Li4ZnGe2Te3S4 [Cc] by the study of doping limits (r²SCAN+rVV10, against HSE06's band edges) -> n-type doping limit below the conduction band minimum 1.05 eV, VBM-referenced Fermi energy at the hole-doping limit 0.88 eV, lesser of the p-type doping limit above EV and the n-type doping limit below EC 0.88 eV